Calculated properties

When FeO6RuSr in P312, No. 149 is calculated with r2SCAN0 (remark: doubtful: it includes the strain energy of another functional's geometry), the excess enthalpy over a mechanical mixture of P-31m SrRu2O6 and P-31m SrFe2O6 is -130.8 meV per atom.